{"formula": "Li2AgSc3S6", "sg": "P31m", "xc": "the study of doping limits (r2SCAN, against HSE06's band edges)", "p-type doping limit above the valence-band top [eV]": 0.42, "n-type doping limit below the conduction-band bottom [eV]": 1.33, "lower doping limit [eV]": 0.42}
{"formula": "Re2Se3S", "sg": "P-1", "xc": "the study of doping limits (r2SCAN+rVV10, against HSE06's band edges)", "p-type doping limit above the valence-band top [eV]": -1.10, "n-type doping limit below the conduction-band bottom [eV]": -0.14}
{"formula": "NaAlGeSe4", "sg": "I222", "xc": "the study of doping limits (r2SCAN+rVV10, against HSE06's band edges)", "p-type doping limit above the valence-band top [eV]": 0.92, "n-type doping limit below the conduction-band bottom [eV]": 0.66, "lower doping limit [eV]": 0.66}
{"formula": "GeSi3", "sg": "R-3m", "xc": "the study of doping limits (r2SCAN, against HSE06's band edges)", "p-type doping limit above the valence-band top [eV]": -1.52, "n-type doping limit below the conduction-band bottom [eV]": -1.20}
{"formula": "LaVO4", "sg": "P21/c", "xc": "the study of doping limits (r2SCAN, against HSE06's band edges)", "p-type doping limit above the valence-band top [eV]": 1.74, "n-type doping limit below the conduction-band bottom [eV]": 0.03}
{"formula": "LiCu3Si2O6", "sg": "C2/m", "xc": "the study of doping limits (r2SCAN, against HSE06's band edges)", "p-type doping limit above the valence-band top [eV]": -0.91, "n-type doping limit below the conduction-band bottom [eV]": 1.61}
{"formula": "TlCl", "sg": "Pnma", "xc": "the study of doping limits (r2SCAN+rVV10, against HSE06's band edges)", "p-type doping limit above the valence-band top [eV]": -0.02, "n-type doping limit below the conduction-band bottom [eV]": 0.46}
{"formula": "LiTlMg2Zn4S8", "sg": "P-42m", "xc": "the study of doping limits (r2SCAN+rVV10, against HSE06's band edges)", "p-type doping limit above the valence-band top [eV]": 1.10, "n-type doping limit below the conduction-band bottom [eV]": 0.98, "lower doping limit [eV]": 0.98}
{"formula": "HgZn3Te4", "sg": "P-43m", "xc": "the study of doping limits (r2SCAN, against HSE06's band edges)", "p-type doping limit above the valence-band top [eV]": -0.39, "n-type doping limit below the conduction-band bottom [eV]": 0.26}
{"formula": "zinc blende cadmium monosulfide", "sg": "F-43m", "xc": "the study of doping limits (r2SCAN, against HSE06's band edges)", "p-type doping limit above the valence-band top [eV]": -0.05, "n-type doping limit below the conduction-band bottom [eV]": -0.96}
{"formula": "HfSn2O6", "sg": "Pmn21", "xc": "the study of doping limits (r2SCAN, against HSE06's band edges)", "p-type doping limit above the valence-band top [eV]": 0.77, "n-type doping limit below the conduction-band bottom [eV]": -1.26}
{"formula": "SrSn2Se5", "sg": "Cmcm", "xc": "the study of doping limits (r2SCAN+rVV10, against HSE06's band edges)", "p-type doping limit above the valence-band top [eV]": 0.40, "n-type doping limit below the conduction-band bottom [eV]": -0.48}
{"formula": "InGa2O3N", "sg": "R3m", "xc": "the study of doping limits (r2SCAN, against HSE06's band edges)", "p-type doping limit above the valence-band top [eV]": 2.50, "n-type doping limit below the conduction-band bottom [eV]": -0.90}
{"formula": "Sr7MgBe13As14", "sg": "P3", "xc": "the study of doping limits (r2SCAN, against HSE06's band edges)", "p-type doping limit above the valence-band top [eV]": -0.61, "n-type doping limit below the conduction-band bottom [eV]": 0.15}
{"formula": "Na6Mg3Ge4Se12", "sg": "P2", "xc": "the study of doping limits (r2SCAN, against HSE06's band edges)", "p-type doping limit above the valence-band top [eV]": 1.08, "n-type doping limit below the conduction-band bottom [eV]": 1.47, "lower doping limit [eV]": 1.08}
{"formula": "indium(II) selenide", "sg": "P-3m1", "xc": "the study of doping limits (r2SCAN+rVV10, against HSE06's band edges)", "p-type doping limit above the valence-band top [eV]": -0.48}
{"formula": "Li3CuGa4S8", "sg": "P-4", "xc": "the study of doping limits (r2SCAN, against HSE06's band edges)", "p-type doping limit above the valence-band top [eV]": 0.30, "n-type doping limit below the conduction-band bottom [eV]": 1.10}
{"formula": "dibarium titanate", "sg": "Fmm2", "xc": "the study of doping limits (r2SCAN, against HSE06's band edges)", "p-type doping limit above the valence-band top [eV]": 0.84, "n-type doping limit below the conduction-band bottom [eV]": -1.09}
{"formula": "Ba2SF2", "sg": "P-3m1", "xc": "the study of doping limits (r2SCAN, against HSE06's band edges)", "p-type doping limit above the valence-band top [eV]": 0.70, "n-type doping limit below the conduction-band bottom [eV]": 0.38, "higher doping limit [eV]": 0.70}
{"formula": "Al4SiC4", "sg": "Pnma", "xc": "the study of doping limits (r2SCAN, against HSE06's band edges)", "p-type doping limit above the valence-band top [eV]": 1.14, "n-type doping limit below the conduction-band bottom [eV]": 0.50, "lower doping limit [eV]": 0.50}
{"formula": "BiSbSeS2", "sg": "Pnma", "xc": "the study of doping limits (r2SCAN+rVV10, against HSE06's band edges)", "p-type doping limit above the valence-band top [eV]": 0.48, "n-type doping limit below the conduction-band bottom [eV]": 0.20}
{"formula": "SrCaTeSe", "sg": "P63mc", "xc": "the study of doping limits (r2SCAN+rVV10, against HSE06's band edges)", "p-type doping limit above the valence-band top [eV]": -0.61, "n-type doping limit below the conduction-band bottom [eV]": -1.05, "higher doping limit [eV]": -0.61}
{"formula": "YCu2InO4", "sg": "P-3m1", "xc": "the study of doping limits (r2SCAN, against HSE06's band edges)", "p-type doping limit above the valence-band top [eV]": -0.22, "n-type doping limit below the conduction-band bottom [eV]": -0.30}
{"formula": "Sb2O4(SO4)", "sg": "P-1", "xc": "the study of doping limits (r2SCAN, against HSE06's band edges)", "p-type doping limit above the valence-band top [eV]": 0.94, "n-type doping limit below the conduction-band bottom [eV]": -0.04}
{"formula": "In4As3P", "sg": "P-43m", "xc": "the study of doping limits (r2SCAN+rVV10, against HSE06's band edges)", "p-type doping limit above the valence-band top [eV]": -0.55, "n-type doping limit below the conduction-band bottom [eV]": -1.12}
{"formula": "Si3O6S", "sg": "P21", "xc": "the study of doping limits (r2SCAN, against HSE06's band edges)", "p-type doping limit above the valence-band top [eV]": -0.69}
{"formula": "stannic selenide", "sg": "P63mc", "xc": "the study of doping limits (r2SCAN+rVV10, against HSE06's band edges)", "p-type doping limit above the valence-band top [eV]": 0.56, "n-type doping limit below the conduction-band bottom [eV]": -0.76}
{"formula": "La2H2TeF2", "sg": "R-3m", "xc": "the study of doping limits (r2SCAN, against HSE06's band edges)", "p-type doping limit above the valence-band top [eV]": 1.43}
{"formula": "BiAuO3", "sg": "Pbcm", "xc": "the study of doping limits (r2SCAN, against HSE06's band edges)", "p-type doping limit above the valence-band top [eV]": -1.08, "n-type doping limit below the conduction-band bottom [eV]": 0.86}
{"formula": "3R-LaCuO2", "xc": "the study of doping limits (r2SCAN, against HSE06's band edges)", "p-type doping limit above the valence-band top [eV]": 0.47}
{"formula": "anti-Ruddlesden-Popper Sr4Sb2O", "sg": "I4/mmm", "xc": "the study of doping limits (r2SCAN+rVV10, against HSE06's band edges)", "p-type doping limit above the valence-band top [eV]": -0.39, "n-type doping limit below the conduction-band bottom [eV]": -0.61}
{"formula": "K3NaSn2O6", "sg": "C2/m", "xc": "the study of doping limits (r2SCAN, against HSE06's band edges)", "p-type doping limit above the valence-band top [eV]": 1.18, "n-type doping limit below the conduction-band bottom [eV]": 0.37}